First-principles data

1. Au₂Pd₅Th (space group No. 139), (114)-oriented surface: DFT-r2SCAN energy of carbon adsorption with the regularized-restored SCAN (r²SCAN) functional 2.971 eV, E_ads of CH₃ (r2SCAN) 0.70 eV, ΔE(C*) − ΔE(CH₃*) computed with r2SCAN 2.27 eV
2. tetragonal CrB (space group I41/amd): DFT-PBEsol mass density 6.42 g/cm³, energy relative to the most stable decomposition products -67 meV/atom, density of states at the Fermi level 0.50 per eV per atom; vs expt.: density = 6200 kg/m³ (tetragonal)
3. WSrBa₂O₆ (space group No. 12): r²SCAN+rVV10 mean atomic volume 15.7 Å³/atom
4. MgTa2N3 (space group P63/mcm), interstitial H: the study of a defect (r²SCAN, against HSE06's band edges) ΔE_f of the defect at midgap under optimal growth conditions for its formation 1.85 eV
5. Mo₂Ta₃ (space group No. 166), (011̄8)-oriented surface: DFT-r2SCAN work function Φ 4.36 eV
6. Be₂HgTe₃ (space group No. 9): DFT-HSE06 calculated smallest direct band-gap energy E_g,dir 2.29 eV
7. PtSi₃P₂ (space group No. 1): DFT-HSE06 calculated smallest direct band-gap energy E_g,dir 1.70 eV
8. YHfN2 (space group R-3m), neutral N vacancy: DFT-r2SCAN vacancy-induced change in total magnetic moment 0.00 μB
9. CoY₄Se₃ (space group No. 221): DFT-r2SCAN mass density 5.69 g/cm³, energy relative to the most stable decomposition products 175 meV/atom, cohesive energy E_c 5.01 eV per atom, density of states at the Fermi level 0.85 per eV per atom
10. BaZnBi2 (space group I4/mmm): r²SCAN+rVV10 mass density 8.10 g/cm³, energy relative to the most stable decomposition products 1 meV/atom, cohesive energy E_c 2.86 eV per atom, density of states at the Fermi level 0.14 per eV per atom; vs expt.: density = 7.98 g/cm³ (SrZnBi2 type, single crystal, X-ray density, X-ray diffraction)
11. Zr₆ON (space group No. 148), (101̄1)-oriented surface: DFT-r2SCAN surface energy σ 1.91 J/m^2
12. Ca₄₈Ge₇MoO₆₄ (space group No. 225): DFT-r2SCAN mean atomic volume 13.9 Å³/atom
13. Cd2Si2AsP3 (space group C2), (210) surface: r²SCAN+rVV10 surface energy σ 0.93 J/m^2
14. RuMn₃ (space group No. 63): DFT-r2SCAN calculated electronic band gap 0.00 eV
15. CsNi(SCN)3 (space group P21/c): r²SCAN+rVV10 bulk modulus 20 GPa
16. Cu₃Pt₂Tb (space group No. 191), (303̄1)-oriented surface: DFT-r2SCAN work function Φ 4.05 eV
17. BiSO₄F₃ (space group No. 19): HSE06+D3 calculated smallest direct band-gap energy E_g,dir 2.73 eV, mass density 4.63 g/cm³, energy relative to the most stable decomposition products 270 meV/atom
18. Mg8Sc15CrO32 (space group R-3m): PBE0 (remark: the magnetic order is undecided) largest atomic magnetic moment 2.48 μB, saturation magnetisation μ_0M_s 0.05 T
19. C40 NbSi₂, elements: metals: DFT-r2SCAN minimum swap energy ΔE_swap over pairs of unlike atoms 4.74 eV
20. CuIn5Te8 (space group C2), (101) surface: the study of adsorption in HSE06 (starting from r²SCAN's structures) adsorption energy E_ads of CO calculated with the HSE06 hybrid functional -0.51 eV
21. Ga₂MgSiN₄ (space group No. 121): optB86b-vdW E_f -0.93 eV per atom
22. In₂SeS (space group No. 160): r²SCAN+rVV10 net magnetic moment μ 0.00 μB/atom
23. Ba₂Si₅N₈ (space group No. 31), Cu at an interstitial site (Cuᵢ): the study of a defect (r²SCAN, against HSE06's band edges) ΔE_f of the defect at midgap under optimal growth conditions for its formation 3.08 eV, mid-gap formation enthalpy ΔH_f of the Cu interstitial (Δμ_Cu = 0 relative to the element) 3.08 eV
24. Ti₆BaO₁₃ (space group No. 2), Te-for-Ti substitution (Te_Ti): the study of a defect in HSE06 (with r²SCAN's lattice and size correction) HSE06 donor charge transition level below the conduction band minimum 1.30 eV, HSE06 ionization energy of the deepest defect level, measured from the nearer band edge 1.30 eV